cubic Ba2PrSbO6 (Fm-3m), conduction electrons; r2SCAN with spin–orbit coupling; Seebeck coefficient S at T = 900 K and doping concentration 1e+18 cm⁻³: -631 uV/K; Seebeck coefficient S at T = 900 K and doping concentration 1e+19 cm⁻³: -436 uV/K; Seebeck coefficient S at T = 900 K and doping concentration 1e+20 cm⁻³: -263 uV/K; Seebeck coefficient S at T = 900 K and doping concentration 1e+21 cm⁻³: -128 uV/K
rhombohedral PdTiF6 (R-3), evaluated at temperature T = 300 K; r2SCAN; median MFP of heat-carrying phonons: 22 nm; v_median of heat-carrying phonons: 2.9 km/s; median heat-carrier lifetime: 7.4 ps
orthorhombic CaPdP2O7 (Imma), p-type conduction; HSE06 with spin–orbit coupling; Seebeck coefficient S at T = 300 K and doping concentration 1e+18 cm⁻³: 669 uV/K; Seebeck coefficient S at T = 300 K and doping concentration 1e+19 cm⁻³: 471 uV/K; Seebeck coefficient S at T = 300 K and doping concentration 1e+20 cm⁻³: 270 uV/K; Seebeck coefficient S at T = 300 K and doping concentration 1e+21 cm⁻³: 54 uV/K
Ba2HfTe2S2 (I4/mmm), at 300 K; r2SCAN+rVV10; median group velocity of heat-carrying phonons along the direction of highest thermal conductivity: 1.7 km/s; median lifetime of heat-carrying phonons along the direction of highest thermal conductivity: 10 ps